Within mBEEF, Ag2Mg2In2TeSe5 (P1, #1) is found to have a conduction-band effective mass of 0.15 m_e.
Within rev-vdW-DF2+U, Al3VO4Cl4 (Fmm2, #42) (remark: doubtful) is found to have a conduction-band effective mass of 4.97 m_e.
Mg3Cd2ZnO6 (Amm2) was studied in mTASK, where its conduction-band effective mass equals 0.36 m_e.
La2SH4 (R-3m) was studied in r2SCAN+SOC (remark: doubtful), where its conduction-band effective mass equals 0.84 m_e.
Ba2V2O7 (C2/m, #12) was studied in rev-vdW-DF2 (remark: doubtful), where its conduction-band effective mass equals 2.62 m_e.
RaSe2 (C2/c, #15) was studied in PBEsol, where its conduction-band effective mass equals 0.21 m_e.
AlGa3Se4 (C2, #5) was studied in PBEsol, where its conduction-band effective mass equals 0.20 m_e.
ZrSi4C5 (P3m1, #156) was studied in HSE06, where its conduction-band effective mass equals 0.73 m_e.
Within TM, Sr2CdS3 (Immm) is found to have a conduction-band effective mass of 0.27 m_e.
KCaI2Br (Cmcm, #63) was studied in PBEsol, where its conduction-band effective mass equals 0.62 m_e.
perovskite KZnF3 (Pm-3m, #221) was studied in PBEsol, where its conduction-band effective mass equals 0.44 m_e.
Within LDA, K2Sn2Se5S (P1) is found to have a conduction-band effective mass of 0.46 m_e.
Within HSE06, Ge2SO3 (Cm, #8) is found to have a conduction-band effective mass of 0.36 m_e.
Within PBEsol, CsZnCdBO3Cl2 (R3, #146) is found to have a conduction-band effective mass of 0.52 m_e.
Ca3MgSe4 (Imm2) was studied in PBEsol, where its conduction-band effective mass equals 0.27 m_e.
Within r2SCAN+rVV10, Cd2Mg2SeTe3 (P3m1) is found to have a conduction-band effective mass of 0.15 m_e.
Within PBEsol, GaAl4N5 (Imm2, #44) (remark: doubtful) is found to have a conduction-band effective mass of 0.37 m_e.
Within r2SCAN, In2Al3Sb5 (Imm2, #44) is found to have a conduction-band effective mass of 0.07 m_e.
Within r2SCAN, KNaTl2Cl4 (P2/m) is found to have a conduction-band effective mass of 0.72 m_e.
GeSi9 (R3m, #160) was studied in PBEsol, where its conduction-band effective mass equals 0.26 m_e.
Cs2CdSeS (Ima2, #46) was studied in r2SCAN, where its conduction-band effective mass equals 0.29 m_e.
KBa2BiO (P4/mmm, #123) was studied in BLYP+D3, where its conduction-band effective mass equals 0.10 m_e.
Within HLE16, SrAcInO4 (I4mm, #107) is found to have a conduction-band effective mass of 0.41 m_e.
Within MS2, LiRhSe2 (P-3m1, #164) (remark: doubtful) is found to have a conduction-band effective mass of 0.54 m_e.